First-principles data

Q: What does RPBE on r2SCAN geometries give for Ir_i in tantalum nitride (P-62m) (remark: not checked against measurements; may not be converged with the cell's size)?
A: The solution energy of Ir relative to bulk Ir is 7.36 eV.